{"compound": "NdNbO4", "space_group": "P2_1/c, No. 14", "method": "hybrid DFT (HSE06)", "remark": "4f levels left out", "calculated minimum direct energy gap [eV]": 4.91}
{"compound": "NaBiF4", "space_group": "R-3m, No. 166", "method": "DFT (PBE)", "calculated minimum direct energy gap [eV]": 4.49}